Computed values

The (111) surface of Tb4MgNi in F-43m (another cut, no spin) was studied in r2SCAN, where its surface energy equals 1.1 J/m2.
Within r2SCAN, the (100) surface of CuVS3 in C2221 is found to have a surface energy of 0.0 J/m2.
Within r2SCAN, the (01-11) face of trigonal YAl2Ge2 in P-3m1 is found to have a surface energy of 0.8 J/m2.
Within r2SCAN, the (110) surface of Ba3Nb2O7(O2) in Cm is found to have a surface energy of 0.6 J/m2.
The (010) face of orthorhombic HfAu in Cmcm was studied in r2SCAN, where its surface energy equals 1.6 J/m2.
Within r2SCAN, the (001) surface of KNaLa2TiVO8 in P4mm is found to have a surface energy of 0.2 J/m2.
Within r2SCAN, the (30-1) face of monoclinic HfNb4C3NH in Cm is found to have a surface energy of 1.8 J/m2.
Within r2SCAN, the (112) face of triclinic SrCaPrSbO6 in P-1 is found to have a surface energy of 1.2 J/m2.